Cs2CaH2Cl2 [P4/mmm, No. 123] by PBE+D3(BJ) → mean electron effective mass 1.10 electron masses